First-principles data

| Crystal | Space group | System | Method | Remark | Result | experiment |
|---|---|---|---|---|---|---|
| InSn | P63/mmc | - | DFT-PBE | - | near-Fermi-level density of states (DOS, window half-width ≈ 0.2 eV) 0.522 states/eV per atom; average electron speed at the Fermi level 10.05 10⁵ m/s | - |
| gamma titanium monoaluminide | - | - | DFT-r2SCAN | - | near-Fermi-level density of states (DOS, window half-width ≈ 0.2 eV) 0.788 states/eV per atom; average electron speed at the Fermi level 4.126 10⁵ m/s | - |
| NbMo | Cmmm | +3% biaxial strain parallel to (100) | DFT (LDA) | - | near-Fermi-level density of states (DOS, window half-width ≈ 0.2 eV) 0.663 states/eV per atom; average electron speed at the Fermi level 7.227 10⁵ m/s; E_strained − E_unstrained 36.91 meV/atom; average in-plane stress (tensile positive) 12.03 GPa | - |
| ScBN2 | P-6m2 | lattice parameters set to AlBN2 values | vdW-DF | doubtful | near-Fermi-level density of states (DOS, window half-width ≈ 0.2 eV) 0.131 states/eV per atom | - |
| Hf4CN3 | C2/m | +3% biaxial strain in (001), no Poisson relaxation | DFT-PBE | - | near-Fermi-level density of states (DOS, window half-width ≈ 0.2 eV) 0.286 states/eV per atom; average in-plane stress (tensile positive) 16.32 GPa | - |
| V3Al | Pm-3n | spins alternating (111) planes | DFT-PBE | - | near-Fermi-level density of states (DOS, window half-width ≈ 0.2 eV) 1.440 states/eV per atom; max. atomic spin moment ms 0.000 μB; energy difference E − EFM (reference initialized as FM) -7.23 meV per V atom | - |
| GaB3N2Sb2 | Pmm2 | - | DFT-r2SCAN | - | near-Fermi-level density of states (DOS, window half-width ≈ 0.2 eV) 0.100 states/eV per atom | - |
| LaAg | Pm-3m | - | DFT (LDA) | - | near-Fermi-level density of states (DOS, window half-width ≈ 0.2 eV) 1.039 states/eV per atom; average electron speed at the Fermi level 4.878 10⁵ m/s | - |
| GaZn | P-6m2 | lattice parameters set to CdZn values | r2SCAN+D3(BJ) | - | near-Fermi-level density of states (DOS, window half-width ≈ 0.2 eV) 0.345 states/eV per atom | - |
| Pb6GaBi | R-3m | - | rev-vdW-DF2 | - | near-Fermi-level density of states (DOS, window half-width ≈ 0.2 eV) 0.627 states/eV per atom | - |
| Hf2ZrMoN4 | P4mm | - | DFT-r2SCAN | - | near-Fermi-level density of states (DOS, window half-width ≈ 0.2 eV) 0.446 states/eV per atom | - |
| Nb4WC5 | R-3m | on the lattice of Zr4WC5 | DFT-r2SCAN | - | near-Fermi-level density of states (DOS, window half-width ≈ 0.2 eV) 0.492 states/eV per atom | - |
| hcp Ni | P63/mmc | - | PW91 | - | near-Fermi-level density of states (DOS, window half-width ≈ 0.2 eV) 2.042 states/eV per atom; average electron speed at the Fermi level 2.105 10⁵ m/s; spin polarization P close to the Fermi level -83.40 %; max. atomic spin moment ms 0.667 μB | Ni (fcc, Fm-3m): ordered moment = 0.6 μB (for Ni, 0 K, neutron diffraction) |
| CrTaTe4 | P2/m | - | rev-vdW-DF2 | - | near-Fermi-level density of states (DOS, window half-width ≈ 0.2 eV) 0.408 states/eV per atom; spin polarization P close to the Fermi level -5.94 %; max. atomic spin moment ms 2.667 μB | - |
| AgPt2SbO4 | Immm | - | rSCAN | - | near-Fermi-level density of states (DOS, window half-width ≈ 0.2 eV) 0.758 states/eV per atom | - |
| NiAs-type titanium monoarsenide | - | +1.6% biaxial strain in (0001), no Poisson relaxation | DFT-PBEsol | - | near-Fermi-level density of states (DOS, window half-width ≈ 0.2 eV) 0.811 states/eV per atom; average electron speed at the Fermi level 2.955 10⁵ m/s; E_strained − E_unstrained 5.436 meV/atom; average in-plane stress (tensile positive) 3.863 GPa | - |
| GeBiInTe4 | I-4m2 | - | revTPSS | - | near-Fermi-level density of states (DOS, window half-width ≈ 0.2 eV) 0.327 states/eV per atom | - |
| hcp titanium | - | - | DFT-r2SCAN | - | near-Fermi-level density of states (DOS, window half-width ≈ 0.2 eV) 0.867 states/eV per atom; average electron speed at the Fermi level 3.253 10⁵ m/s | - |
| Heusler Ni2MnSn | Fm-3m | - | WC | - | near-Fermi-level density of states (DOS, window half-width ≈ 0.2 eV) 0.667 states/eV per atom; average electron speed at the Fermi level 4.377 10⁵ m/s; spin polarization P close to the Fermi level -27.72 %; max. atomic spin moment ms 3.357 μB | - |
| La2ScTiO6 | P4/mmm | at p = 3 GPa | DFT-PBE | - | near-Fermi-level density of states (DOS, window half-width ≈ 0.2 eV) 0.482 states/eV per atom; spin polarization P close to the Fermi level 15.46 % | - |
| L12 ScPt3 | Pm-3m | - | DFT-PBEsol | - | near-Fermi-level density of states (DOS, window half-width ≈ 0.2 eV) 0.670 states/eV per atom; average electron speed at the Fermi level 3.938 10⁵ m/s | - |
| NbTaMo2Si4 | Pmmm | - | rSCAN | - | near-Fermi-level density of states (DOS, window half-width ≈ 0.2 eV) 0.557 states/eV per atom | - |
| Co2PtPd2Ni3 | Pmm2 | shear strain of +1.5% between the [001] and [100] directions | DFT-PBEsol | - | near-Fermi-level density of states (DOS, window half-width ≈ 0.2 eV) 1.441 states/eV per atom; spin polarization P close to the Fermi level -73.72 %; max. atomic spin moment ms 1.870 μB; E_strained − E_unstrained 1.096 meV/atom; τ 1.922 GPa | - |
| TiNb | P3m1 | - | rev-vdW-DF2 | - | near-Fermi-level density of states (DOS, window half-width ≈ 0.2 eV) 1.390 states/eV per atom | - |